First-principles data

Ir<sub>2</sub>LaO<sub>2</sub>P<sub>2</sub>Y (P4mm, #99), S at the P position (S<sub>P</sub>) (site 1 of 2), 1 of 8 replaced by PET-MAD-S 1.6 (machine-learned potential) => substitution energy E<sub>sub</sub> 0.94 eV
intermetallic CaPt<sub>2</sub>Au<sub>4</sub> (I4/mmm, #139) by DFT (r2SCAN) => second-order elastic constant C<sub>33</sub> 228.4 GPa, second-order elastic constant C<sub>44</sub> 30.74 GPa, Poisson's ratio (Voigt–Reuss–Hill average) 0.379, longitudinal wave speed c<sub>L</sub> in a polycrystal 3.545 km/s, transverse acoustic velocity v<sub>T</sub> in polycrystalline form 1.564 km/s, Debye temperature Θ<sub>D</sub> from the average sound velocity 198.6 K